revPBE gives a sheet of SnSe (+1% biaxial strain in its plane) a harmonic mean of the directional hole effective masses of 0.285 mₑ, a total energy per atom referenced to zero strain of 1.086 meV atom⁻¹ and a mean in-plane 2D stress (positive = tensile) of 0.364 N/m.

DFT (PBEsol) predicts that tetragonal ordered Sn0.2Si0.8C (I-4m2, tetragonal) (under biaxial strain of -1.5% in the (100) plane) (remark: doubtful) has a harmonic mean of the directional hole effective masses of 0.544 mₑ.

r2SCAN meta-GGA gives chalcopyrite MgSiAs2 a harmonic mean of the directional hole effective masses of 0.260 mₑ, a Hill shear modulus of 32.33 GPa, a modulus of elasticity (Hill average) of 83.33 GPa, an elastic stiffness coefficient c11 of 106.0 GPa and an elastic stiffness coefficient c12 of 45.46 GPa.

DFT (PBEsol) predicts that tetragonal SrSc2TiO6 (P4/mmm, tetragonal) (remark: doubtful: the gap is so narrow that the bands may be inverted) has a harmonic mean of the directional hole effective masses of 0.707 mₑ.

SCAN predicts that orthorhombic Pb3Cl5Br (Cmc21, orthorhombic) (under an applied pressure of 4.5 GPa) (remark: doubtful) has a harmonic mean of the directional hole effective masses of 4.153 mₑ.

DFT (PBE) predicts that anatase HfO2 (under an applied pressure of 9 GPa) has a harmonic mean of the directional hole effective masses of 0.984 mₑ.

r2SCAN meta-GGA gives HfZrO4 (I41/a) (+1% biaxial strain in the (001) plane) (remark: doubtful) a harmonic mean of the directional hole effective masses of 1.496 mₑ.

DFT (PBEsol) gives YGa4N5 (R-3m) (remark: doubtful) a harmonic mean of the directional hole effective masses of 0.930 mₑ.

r2SCAN meta-GGA predicts that orthorhombic ordered Mg0.5Zn0.5O (Pmc21, orthorhombic) (uniaxially strained by -1.6% along [100]) (remark: doubtful) has a harmonic mean of the directional hole effective masses of 1.153 mₑ.

DFT (PBEsol) predicts that B2AlAs3 (Imm2) has a harmonic mean of the directional hole effective masses of 0.242 mₑ, a Hill shear modulus of 76.84 GPa, a modulus of elasticity (Hill average) of 186.7 GPa, an isotropic Poisson ratio (VRH) of 0.214 and a Vickers hardness H_V from an empirical formula of 11.60 GPa.

rSCAN gives TiSiC2 (P3m1) a harmonic mean of the directional hole effective masses of 1.737 mₑ.

DFT (PBEsol) predicts that tetragonal ordered Sn0.5Ge0.5S2 (I-4, tetragonal) has a harmonic mean of the directional hole effective masses of 0.562 mₑ.